Task: estimate the GGA-PBEsol result for the (100) platinum digermanide surface [Pnnm] (slab thickness = 5.8 Å).
Answer: mean distance to the nearest neighbour 2.426 Å, distance between the film's outermost nuclei 4.776 Å and shortest distance between two atoms 2.422 Å

Task: estimate the GGA-PBE result for a neutral Hf-on-Si antisite (site 2 of 2) in HfZrSi2O8 [I-4m2] (36-atom cell, from the pure elements) (remark: doubtful: it includes the strain energy of another functional's geometry).
Answer: defect formation energy 1.57 eV

Task: estimate the rev-vdW-DF2 result for the (100) Ti2SiGe3 surface [C2] (slab thickness = 8.7 Å).
Answer: density of states within about 0.2 eV of the Fermi level 0.558 states/eV per atom

Task: estimate the GGA-PBE result for the (001) surface of Cu3Zn2 [Immm] (6.7 Å film).
Answer: work function 4.35 eV

Q: What does GGA-PBE give for the Zr_{Hf}^0 defect in HfZrW4 [F-43m] (supercell of 24 atoms)?
A: The density of states within about 0.4 eV of the Fermi level is 0.483 states/eV per atom.

Q: What does GGA-PBE give for the Sn_{Ga} defect (site 2 of 2) in Ga3AlP4 [Amm2] (1 in every 12 substituted)?
A: The lattice constant a is 3.958 Å, the lattice constant b is 7.818 Å, the lattice constant c is 11.01 Å, the mean distance from the doped site to its 4 nearest neighbours is 2.570 Å and the change in volume per atom is 1.961 %.

Q: What does GGA-PBEsol give for Bi substituting for Si in Ni4GeSi [Pmn21] (1 in 4)?
A: The lattice constant a is 3.827 Å, the lattice constant b is 5.031 Å, the lattice constant c is 7.224 Å, the mean distance from the doped site to its 10 nearest neighbours is 2.617 Å and the change in volume per atom is 4.995 %.

Q: What does SCAN give for Mg16O15N [Im-3m]?
A: The largest spin moment on one atom is 0.488 μB.

Task: estimate the PBEsol+D3(BJ)+U result for Be3ZnSSe3 [R3m].
Answer: volume 16.9 Å³ per atom

Q: What does SevenNet-0+D3(BJ) (machine-learned potential) give for a neutral Ti-on-Ge antisite in Mg2TiGeO6 [R3] (40-atom cell, from the pure elements)?
A: The defect formation energy is -4.19 eV.

Task: estimate the DFT-LDA result for the (001) FeB-type manganese monoboride surface [Pnma] (slab thickness = 6.2 Å).
Answer: work function 4.86 eV

Task: estimate the GGA-PBE result for the (100) surface of CoNiAl2 [Pmma] (8.1 Å film) (remark: doubtful: it includes the strain energy of another functional's geometry).
Answer: surface energy 1.68 J/m²